First-principles data

[r2SCAN] rock salt magnesia, interstitial H atom adjacent to Mg-site Sc (H_i–Sc_Mg), charge 0 (remark: such values missed their lab check): initial-state O 1s BE shift vs. the perfect crystal (avg. of 3 atoms, 1.9 Å from defect center) = -0.15 eV, initial-state O 1s BE shift vs. the perfect crystal (avg. of 3 atoms, 2.8 Å from defect center) = 0.27 eV, O 1s initial-state CLS (binding-energy scale, perfect-crystal reference) of one atom at a distance of 2.9 Å from the defect centre = -0.48 eV